First-principles data

Within r²SCAN, the (010) surface of K2CrO4 (space group Pnma) (no spin) is found to have a surface energy of 0.3 J/m².
A (010) slab of triclinic Cl6PdS2 (space group P-1) was studied in r2SCAN+rVV10, where its surface energy equals 0.1 J/m².
Within r²SCAN, a (01-15) slab of rhombohedral Pr4N3 (praseodymium nitride) (space group R-3m) is found to have a surface energy of 0.9 J/m².
A (210) slab of cubic ordered Ba0.75Sr0.25O (space group Pm-3m) was studied in r²SCAN, where its surface energy equals 0.6 J/m².
A (001) slab of triclinic AlBi2BrCl4Se2 (space group P-1) was studied in r2SCAN+rVV10, where its surface energy equals 0.2 J/m².
Within r²SCAN, the (101) surface of SmNi2As2 (space group P4/nmm) (no spin) is found to have a surface energy of 1.1 J/m².
The (101) surface of In (space group I4/mmm) was studied in r²SCAN, where its surface energy equals 0.3 J/m². Experimentally, In (I4/mmm) has a mean surface energy of 0.63 J/m² (generally measured just below melting point).
Within r²SCAN, a (010) slab of orthorhombic Y-Fe-Co compound Y2FeCo2 (space group Cmce) is found to have a surface energy of 1.3 J/m².
Within r2SCAN+rVV10, a (110) slab of orthorhombic Ag2CdS4Si (space group Pmn2_1) is found to have a surface energy of 0.4 J/m².
The (010) surface of Ba5Te3I3 (space group C2/m) was studied in r²SCAN, where its surface energy equals 0.2 J/m².
The (321) surface of Y4Sb3 (space group I-43d) was studied in r2SCAN+rVV10, where its surface energy equals 1.1 J/m².
Within r²SCAN, a (100) slab of tetragonal Ni-Mn-Ga compound Ni2MnGa (space group I4/mmm) is found to have a surface energy of 1.9 J/m².
A (103) slab of orthorhombic NaGd2Te3 (sodium gadolinium telluride) (space group Immm) was studied in r²SCAN, where its surface energy equals 0.4 J/m².
The (110) surface of CuPdO2 (space group Pmna) was studied in r²SCAN, where its surface energy equals 1.4 J/m².
Within r²SCAN, a (21-30) slab of hexagonal O26Si4Sr3Ta6 (space group P-62m) (remark: may be polar) is found to have a surface energy of 1.5 J/m².
Within r²SCAN, a (10-17) slab of rhombohedral RbScO2 (rubidium scandium oxide) (space group R-3m) is found to have a surface energy of 0.6 J/m².
The (100) surface of YF3 (space group Pm-3m) was studied in r²SCAN, where its surface energy equals 0.7 J/m².
A (110) slab of scheelite-type thorium germanate was studied in r²SCAN, where its surface energy equals 1.2 J/m².
Within r²SCAN, a (103) slab of orthorhombic BaMg2S3 (barium magnesium sulfide) (space group Immm) is found to have a surface energy of 0.6 J/m².
A (010) slab of high-temperature clinoenstatite (magnesium metasilicate) was studied in r²SCAN, where its surface energy equals 1.3 J/m².
A (210) slab of tetragonal Ga11Se16 (gallium selenide) (space group P-4m2) was studied in r²SCAN (remark: perhaps lowered by a distortion), where its surface energy equals 0.2 J/m².
Within r²SCAN, the (11-21) surface of Nb2Fe3Co (space group P63/mmc) is found to have a surface energy of 2.8 J/m².
A (0001) slab of rhombohedral Sb4SeTe2 (space group R-3m) was studied in r2SCAN+D4, where its surface energy equals 0.2 J/m².
A (10-10) slab of trigonal ordered ZnTe0.8S0.2 (space group P3m1) was studied in r2SCAN+rVV10, where its surface energy equals 0.4 J/m².